DFT results

With harmonic transition-state theory on r2SCAN+rVV10//rev-vdW-DF2, we obtain for Hf(NH3)I(ads) → HfI(ads) + NH3(ads) on mixed-terminated (Hf/N) HfN(100) (remark: the same calculation in rev-vdW-DF2 missed its lab check on barriers; the saddle is mainly another motion than the bond's breaking) a log10(k_f/s⁻¹) at 200 °C of 3.1, a log10(k_f/s⁻¹) at 300 °C of 4.6, a log10(k_f/s⁻¹) at 400 °C of 5.7 and a log10 of the reverse rate coefficient in s⁻¹ per surface site at 300 °C, for unit coverages of the reacting species of 6.0.
With r2SCAN+rVV10, we obtain for the band of the symmetric C-H stretch of CH3 bonded to Sn (2 modes per cell) at the reacting site after the step O-SnMe3* + H2O → O-SnMe2(OH)* + CH4 (earlier: SnMe4 binds at O-H and loses Me as CH4) on a-InGaZnO4 surface at a coverage of 6.9 OH/nm² (lateral cell size 1.2 nm²) (remark: such values missed their lab check in r2SCAN+rVV10; one small patch, and a learned potential made the glass; the product may have lower forms) a lowest harmonic frequency in the band of 3022 cm^-1 and a ν̃_harm of the band's highest-wavenumber component of 3036 cm^-1.
With PBEsol on HSE06 geometries, we obtain for the C–Nb complex (C_{O}–Nb_{Hf}) in monoclinic HfO2 (charge 0, spin 1/2, on the O site with 4 Hf at a mean 2.20 Å, about C1 symmetry, nucleus: Hf with 6 O at 2.03 to 2.28 Å and 1 C at 2.26 Å, 2.26 Å from the atom with the most spin) (remark: hardly checked against measurements for such a metal; this charge is never the stable one; the isotropic part lacks core polarization) an isotropic component of the ¹⁷⁷Hf hyperfine tensor of 26.9 MHz and a dipolar ¹⁷⁷Hf hyperfine coupling constant T (A∥ = a_iso + 2T) of 4.34 MHz.
Calculations on H2O* + I* → HI* + OH* on Mo(321) predosed to 6.3 I per nm² (simulation cell of 1.11 nm² in the surface plane) with rev-vdW-DF2 (remark: this method missed its lab check on clean surfaces' barriers) yield an activation barrier with respect to the separately adsorbed reactants of 1.45 eV and a change in transition-state energy from the clean surface, with both energies relative to the gas of 1.73 eV.
With RPBE on r2SCAN+rVV10 geometries, we obtain for a shorted BaTiO3-based FeCAP (P4mm phase, (001) orientation) with Pt(001) electrodes (t = 25 cation planes, BaO termination, face-centred cubic Pt electrodes at the film's in-plane lattice constant, abrupt monodomain slab) (remark: the same calculation in r2SCAN+rVV10 missed its lab check; includes any change in the interface's bonding) an electron barrier change ΔΦ_n upon polarization switching (away from the electrode minus toward it) of -0.43 eV.
With ωB97M-V/SMD//B3LYP-D4, we obtain for the bond-cleaving attack of water, assisted by NH3, on the Si–N bond of the SiON cluster model Si(OSiH3)(NH2)2-NHSiH3 in the aqueous phase (plus 3 explicit H2O, etchant conc. 1 M, proceeding associatively) (remark: this method missed its lab check; the change with temperature is unreliable; probably overstates the barrier, as another protonated group would leave first; ωB97M-V's Si-N barriers are far below those from measured etch rates) an activation free energy at 80 °C (largest rise from the reactants or any earlier minimum) of 62.1 kJ mol⁻¹ and a decadic logarithm of the Eyring–Polanyi rate per bond in s⁻¹ at 80 °C with etchant at 1 mol dm⁻³ of 3.7.
With PBEsol, we obtain for a single fluorine atom on the (111) face of rhodium (remark: the same calculation in r2SCAN+rVV10 missed its lab check on barriers) a lowest-barrier direction's hop activation energy of 0.156 eV.
With rev-vdW-DF2, we obtain for Zr substituting for one Si atom at a depth of 3.2 Å in Si-terminated Mo3Si(110) (remark: this method missed its lab check on pure metals) a substitutional formation energy E_form (Zr supplied by solid zirconium, Si removed to solid silicon) of 2.16 eV.
Calculations on an Al atom (bonded to 5 O at 1.75 to 2.06 Å; 2.1 Å from the defect's centre; 5.1 Å into the amorphous Al2O3 from the interface) at an O vacancy (charge +2; 4.3 Å into the amorphous Al2O3 from the interface) in a stack of amorphous InGaZnO4 capped with amorphous Al2O3 with PBEsol ΔSCF on HSE06 geometries (remark: atoms' shifts narrowly missed their lab check; one small model of the interface; includes a wider rearrangement of the stack; the frozen core made Al's shifts 12% off in test molecules) yield an Al 2p CLS vs. mean BE inside defect-free a-Al2O3 of 0.50 eV, a ΔE_init(Al 2p) relative to the mean binding energy inside defect-free a-Al2O3 of 0.54 eV and an Al 2p CLS, screening part (ref. mean line inside defect-free a-Al2O3) of -0.04 eV.
Calculations on the reactant complex of the gas-phase protolysis TaCl2F3 + HCl → TaCl3F2 + HF (singlet) with ωB97X-D3(BJ) yield an entropy minus the summed entropies of the isolated reactants, all at 1 bar and 298 K of -126.4 J/(mol K) and an overall charge on the first reactant's atoms by Hirshfeld (stockholder) partitioning of -0.22 e.
With DD-r2SCAN, we obtain for the Si–Zr complex (Si_{Al}–Zr_{Al}) in sapphire (Al2O3) (ground-state configuration in each charge state) (remark: not checked against measurements) a defect relaxation volume for q = 0 of 16.8 Å^3, a slope of the defect formation energy versus biaxial strain in the (001) plane (tensile positive) for charge state 0 of -522 meV/% and a ∂E_form/∂ε for [100] uniaxial loading with free lateral relaxation, tensile strain positive, charge 0 of -184 meV/%.
Calculations on an N vacancy near the interface of Si4O5N2 on Si(001) (3.0 Å into the amorphous Si4O5N2 from interface 2, at a site bonded to 3 Si, Fermi level at the VBM of Si, against N2 molecules) with HSE06 (remark: one site in one model; the defect moves or rebonds away from this site; its rebonding leaves an atom further out short of a bond; not checked against measurements) yield a defect formation energy in charge state 0 of 3.36 eV and a defect formation energy in charge state -1 of 3.96 eV.
Calculations on a Zn atom (neighbours O at 1.94, 1.95, 1.98 and 2.35 Å; nearest metal Ga at 2.87 Å; 1.92 Å from the defect) at an O vacancy with one H 3.1 Å away (charge 0; as H on metal; the missing O was bonded to 1 In, 1 Ga and 2 Zn; the metals nearest to the vacant site are Zn at 1.9 Å, In at 2.2 Å, In at 2.4 Å, Ga at 2.7 Å and Ga at 3.4 Å) in amorphous mixed oxide of indium, gallium and zinc in the atomic proportions 4:2:3 with HSE06 on r2SCAN geometries (remark: not checked against measurements; a learned potential made the glass; it may ionize in a larger cell; the isotropic part lacks core polarization; this form is never the stable one in HSE06) yield an a_iso(⁶⁷Zn) of 78.4 MHz, a principal ⁶⁷Zn hyperfine coupling constant of smallest magnitude of 74.7 MHz, a ⁶⁷Zn hyperfine coupling A_yy (intermediate-magnitude principal value) of 75.8 MHz and a principal value of A(⁶⁷Zn) with the largest magnitude of 84.8 MHz.
With r2SCAN+rVV10, we obtain for one Br atom on free-standing graphene with a divacancy whose 4 rim atoms each carry one H (at the transition state for passing through) an absolute height relative to the sheet midplane of 0.00 Å, a Bader charge on Br of 0.17 e, an atomic magnetic moment of Br, integrated over the PAW sphere of 0.00 μB, a smallest separation between the guest bromine and any carbon atom of the host sheet of 2.20 Å, a max. atomic displacement (sheet) of 1.11 Å and an energy cost of deforming the sheet of 4.66 eV.
Calculations on [Sn(H2PO4)2(H2O)](aq) (distorted trigonal pyramidal, singlet, ligand bound by 2 phosphoryl O, protonated at phosphoryl O ×4; ligand, in any protonation state: phosphate) with B3LYP-D4/C-PCM with no outer waters yield a max. harmonic vib. freq. of 3774 cm^-1.
Calculations on CH3CHCHNCH3 on the θ-CuAl2(101) surface terminated by Al and Cu with r2SCAN+rVV10//rev-vdW-DF2 (remark: the same calculation in rev-vdW-DF2 missed its lab check) yield a formation energy referenced to gas-phase CH4, NH3 and H2 of 3.49 eV.
Calculations on a missing Si atom near the SiO2/4H-SiC(1-100) interface (site bonded to 3 C + 1 O, 4H-SiC region, 1.0 Å from interface 1) with r2SCAN (remark: one site in one model; the defect moves or rebonds away from this site; includes a wider rearrangement of the stack; not converged with the cell's size; the same calculation in HSE06 missed its lab check) yield a Hubbard U of the defect level, U_eff, with q = +2 as the middle charge state of 0.93 eV.
Calculations on an Al atom (bonded to 3 N of the surface) of reacted AlMe2(OiPr) (split into Al (on N), 2 × CH3 (on Si) and C3H7O (on Si)) on bare (0001) β-Si3N4 (0.67 nm⁻² coverage) with PBEsol ΔSCF on r2SCAN+rVV10 geometries (remark: not checked against measurements; the surface is metastable, as it has a lower form; other products may be lower) yield an Al 2p3/2 XPS chemical shift with respect to Al bound to O and 2 C in gas-phase dimethylaluminium isopropoxide of 0.84 eV.
With r2SCAN, we obtain for an In atom (bonded to 5 O at 2.06 to 2.29 Å) in amorphous In-Zn-O with In:Zn = 1:2 (quenched sample no. 4, free of defects) (remark: such values missed their lab check, which had only other elements; a learned potential made the glass) an indium-115 quadrupolar coupling C_Q of -74 MHz and an asymmetry parameter η of the electric field gradient tensor of 0.73.
With r2SCAN, we obtain for cubic Ru in Fm-3m (strained along the (111) plane normal, no lateral cell relaxation) (remark: not checked against measurements; run without spin, though a magnetic state lies lower at the highest stress; in r2SCAN an instability sets in before the peak) a uniaxial-strain ideal strength σ_ideal at the first Cauchy stress maximum of 54.3 GPa, a critical engineering strain ε_c at peak tensile stress of 18 % and a ratio of theoretical strength to longitudinal modulus of 0.081.
With HSE06 on r2SCAN geometries, we obtain for an O atom (bonded to 2 In and 1 Zn; 3.44 Å from the defect) at interstitial H (charge -1; as a hydroxyl; nearest metals Zn at 2.2 Å, In at 2.4 Å, In at 2.5 Å, In at 2.7 Å and In at 3.1 Å) in amorphous In-Zn oxide (In:Zn = 5:1) (remark: such values missed their lab check; a learned potential made the glass; the structure isn't a minimum in HSE06; it may ionize in a larger cell; metals trap two of the electrons, and in HSE06 such forms are almost never as stable as charge +1; includes a lasting rearrangement of the glass) a ¹⁷O NMR quadrupolar coupling parameter C_Q of 5.62 MHz.
Calculations on one impact of a neutral 15 eV Ar atom on clean Ge(100) surface with the p(2×2) buckled-dimer reconstruction (at normal incidence, aiming point 0.1 Å from the highest Ge atom, line of incidence 0.10 Å from surface Ge and 1.87 Å from Ge at a depth of 1.6 Å, substrate at 0 K, depths relative to the highest substrate atom, positive into the substrate) with r2SCAN molecular dynamics (remark: one trajectory, not a mean) yield a kinetic energy carried by the projectile 76.1 fs into the trajectory of 0.97 eV.
Calculations on Ga adatom on free-standing monolayer 2H-MoTe2 with dielectric-dependent range-separated hybrid r2SCAN (remark: a charge is only barely stable) yield an equilibrium charge state at midgap of 1 e, a highest accessible stable charge state q of 1 e and a q_min (stable charge states) of -1 e.
With HSE06, we obtain for V_N near the interface of coherently strained Al0.5Ga0.5N on GaN(0001) (Al0.5Ga0.5N side of interface 1, which is the Ga-polar (0001) face of GaN, 6.1 Å in, 2 Al + 2 Ga nearest neighbours) (remark: one site in one model) a total spin magnetization in charge state 0 of 1 μB, a shortest Al-Ga distance across the vacancy in charge state 0 of 2.96 Å and a largest atomic Hirshfeld spin population, on Ga, charge state 0 of 0.25 μB.
With r2SCAN, we obtain for an O vacancy with added SH near the interface of amorphous SiO2 on amorphous InGaZnO4 (1.3 Å into the amorphous InGaZnO4 from interface 1) (remark: one site in one model; a lower structure may be missing; the passivant doesn't stay bonded at the defect; includes a wider rearrangement of the stack; an unsure charge correction; not checked against measurements) a passivation reaction energy (negative if exothermic) exchanging atoms with orthorhombic S8 and H2 molecules (Fermi level at mid-gap of amorphous InGaZnO4) of -1.30 eV and a ΔE of the reaction defect + H2S → passivated defect + 1/2 H2 at E_F = midgap of amorphous InGaZnO4 (ΔE < 0 exothermic) of -1.02 eV.
Calculations on the band of the umbrella of GeH3 bonded to Ge (one mode per cell) at the reacting site after the step GeH4(g) → GeH3* + H* (at two bonded surface atoms (bare Ge and bare Ge)) on Si(110) covered with hydrogen except at the reacting site (lateral cell size 1.3 nm²) with rev-vdW-DF2 (remark: the product may have lower forms) yield a harmonic frequency ω of 748 cm^-1.
With PBEsol ΔSCF on r2SCAN geometries, we obtain for the Al–vacancy complex (Al_{Mg}–V_{Mg}) in B1 MgO (charge -1, atom: O with 1 Al at 1.90 Å and 4 Mg at 2.00 to 2.20 Å, 1.9 Å from the defect) (remark: such values missed their lab check) an O 1s core-level binding energy shift from the defect-free crystal of -0.55 eV.
With RPBE, we obtain for Ru substituting for Co at the coincidence interface of Si-terminated CoSi2(111) with N-terminated WC-type TaN(0001) (one solute atom per 0.86 nm², matched at 7:12 surface cells, rotated by 10.9°, TaN strained by -2.2% and -2.2%) (remark: the same calculation in r2SCAN missed its lab check; an idealized interface, with no sites tried inside the TaN; a lower structure may exist; the clean interface may be only metastable; the conductor would break within itself first; the fracture surfaces are metastable) a Rice-Wang embrittlement energy per solute atom, signed negative for embrittlers and positive for cohesion enhancers, solute ending up on the TaN fracture surface of 2.90 eV.
With r2SCAN+rVV10, we obtain for monoclinic ZrO2, space group P21/c, doped with zinc (3.12% of cation sites) and containing 1.56% compensating oxygen vacancies (film constrained in plane to the (001) net of the polar phase, biaxially strained by -2%, own lowest-energy orientation, alloy modeled by one Zr31ZnO63 SQS) (remark: not checked against measurements) a total energy relative to the ferroelectric orthorhombic (Pca2_1) film of -24.7 meV per formula unit.
Calculations on Al on Si's site next to Mg on Si's site in alpha-quartz SiO2 in P3221 (in its lowest form at each charge) with DD-r2SCAN (remark: depends on the cell's size; not checked against measurements) yield a V_rel (q = -1, E_F = VBM) of 29.2 Å^3, a relaxation volume in charge state -1 with the Fermi level at the conduction band minimum of 8.6 Å^3, a ∂E^f/∂ε_biax, (001) plane, tensile ε > 0, q = -1, E_F = VBM of -187 meV/%, a strain derivative of the defect formation energy for uniaxial stress along [100] (tensile strain positive), charge state -1, E_F at the VBM, minimum over defect orientations of -118 meV/% and a strain coefficient of the formation energy (tension positive) for uniaxial loading along [100] with free lateral relaxation, most positive over orientations, charge -1, Fermi level at E_V of -14 meV/%.
With BEEF-vdW on rescaled rev-vdW-DF2 geometries, we obtain for diffusion of O toward the bulk at the Al/Ru-terminated RuAl(110) surface (O coverage 1.3 atoms/nm², from the most stable surface site to the most stable subsurface site up to 2.15 Å deep) (remark: not checked against measurements) an overall activation barrier E_a (not ZPE-corrected) of 2.20 eV.
Calculations on the Be–vacancy complex (Be_{Ga}–V_{N}) in alpha-GaN (ground-state configuration in each charge state) with r2SCAN (remark: not checked against measurements) yield a defect relaxation volume for q = 0 of -8.3 Å^3, a slope of the defect formation energy versus biaxial strain in the (001) plane (tensile positive) for charge state 0 of 273 meV/% and a ∂E_form/∂ε for [100] uniaxial loading with free lateral relaxation, tensile strain positive, charge 0 of 92 meV/%.